With r2SCAN+rVV10, we obtain for adsorbed NO on TMS-capped α-cristobalite SiO$_2$(101), 2.4 O-TMS/nm² and 2.4 OH/nm² (coverage 0.61 per nm², intact) (remark: one of several forms of this termination; at best metastable, as a reacted form is lower in r2SCAN+rVV10) a shortest donor-H-to-acceptor distance in O-H···N hydrogen bonds from the surface of 2.34 Å and a largest N-O bond length change upon adsorption of -0.001 Å.

With transition-state theory on HSE06-D3(BJ)//r2SCAN+rVV10, we obtain for the reaction N-H* + HfCp(NMe2)3 → N-Hf(C5H5)(NMe2)2* + HNMe2 (HfCp(NMe2)3 = (cyclopentadienyl)tris(dimethylamido)hafnium) at a full inhibitor layer of 1,2,4-triazole (bound by triazole + NH2* → C2H2N3* + NH3; 3.4 per nm²) on amorphous Si$_3$N$_4$ surface with 4.3 NH$_2$ nm⁻² and 4.3 NH nm⁻² (1.16 nm² cell, gas at 10 Pa) (remark: not checked against measurements; an unconfirmed saddle; its edge-sharing tetrahedra may be unusually reactive; one patch of a glass that a learned potential made; the separated products may be too high; the slab has a lower form; with estimated vibrations) a base-10 logarithm of the per-site net rate in s⁻¹ at 150 °C, assuming no competing reactions of -2.4, a base-10 logarithm of the per-site net rate in s⁻¹ at 250 °C, assuming no competing reactions of -2.7 and a base-10 logarithm of the per-site net rate in s⁻¹ at 350 °C, assuming no competing reactions of -2.9.

Calculations on an isolated pair of neutral S and Tl atoms (lowest electronic state found, spin-unrestricted) with scalar-relativistic r2SCAN yield an excess of α over β electrons at an interatomic distance of 0.3 Å of 3, an excess of α over β electrons at an interatomic distance of 0.35 Å of 3, an excess of α over β electrons at an interatomic distance of 0.4 Å of 3, an excess of α over β electrons at an interatomic distance of 0.45 Å of 1, an excess of α over β electrons at an interatomic distance of 0.5 Å of 1 and an excess of α over β electrons at an interatomic distance of 0.6 Å of 1.

With B3LYP-D4/C-PCM, we obtain for the second intermediate in the aqueous oxidation of the Ge-Si bond of Ge(SiH3)(OH)2-SiH3 (a cluster model of SiGe) by HOCl (3 further explicit waters, etchant at 1 mol/L, multistep oxidation; at this point: with the bond whole) a Ge(central)–Si(leaving) bond length of 2.810 Å.

Calculations on the dissociation of adsorbed CHC into adsorbed C2 and H on Ru(0001) with rev-vdW-DF2 yield a breaking C-H bond distance at the TS of 1.60 Å, a magnitude of the TS imaginary frequency with the slab atoms held fixed of 955 1/cm, a Bader charge on the adsorbate in the transition state (net) of -0.89 e and a zero-point energy contribution to the forward activation barrier of -0.15 eV.

Calculations on the initial uptake of tetrakis(dimethylamido)hafnium with no inhibitor on bare W(110) versus hydroxylated wurtzite ZnO(0001), with 5.6 bridging OH per nm² (precursor at 10 Pa) with transition-state theory on rev-vdW-DF2//r2SCAN+rVV10 (no better than guessing on published processes) (remark: this method missed its lab check on sticking probabilities; first steps on ideal surfaces, not a film's selectivity; this approach missed its lab check on selectivity; uptake on W(110) may be too high; uptake on ZnO may be too high) yield a log10 of the uptake rate ratio of W(110) to ZnO at 150 °C of 0.0, a log10 of the uptake rate ratio of W(110) to ZnO at 250 °C of 0.0 and a log10 of the uptake rate ratio of W(110) to ZnO at 350 °C of 0.0.

Calculations on RuCl4(ad) + SiCl3(ad) → RuCl3(ad) + SiCl4(ad) on RuSi(110) (CsCl prototype, Ru/Si termination) with rev-vdW-DF2 (remark: this method missed its lab check; the barrier may be too low, as DFT didn't follow the whole path; only an estimate, as no saddle converged) yield a reaction barrier referenced to the separately adsorbed reactants of 1.31 eV.

Calculations on slip by 1/2[1-11] on (110) in RuAl [Pm-3m] (under 3% compressive strain along the plane's normal, counting the work against that constant stress) with RPBE on r2SCAN geometries (remark: not checked against measurements) yield an unstable stacking-fault energy, also relaxed sideways of 1105 mJ/m².